monoclinic Ca₂ZnRuO₆ (space group C2/m); HSE06; ε_inf: 7.19; index of refraction (n): 2.68; birefringence: 0.387; normal-incidence reflectance below the band gap: 0.209; clamped-ion polarisability: 18.5 Å³ per formula unit
cubic AgI (space group F-43m), on the r2SCAN+rVV10 structure; r2SCAN+rVV10 with independent particles and G0W0's gap; ε_inf: 4.33; vs experimental value: electronic permittivity = 4.9 (zincblende)
tetragonal AgInSe₂, on the r2SCAN+rVV10 structure; r2SCAN+rVV10 with independent particles and G0W0's gap; ε_inf: 7.36; vs experimental value: electronic permittivity = 7.2 (298 K)
YbPO4 (space group I41/amd); HSE06; ε_inf: 3.09; index of refraction (n): 1.76; birefringence: 0.090; normal-incidence reflectance below the band gap: 0.075; clamped-ion polarisability: 6.81 Å³ per formula unit; vs experimental value: refractive index = 1.676 (at 589 nm, in the basal plane)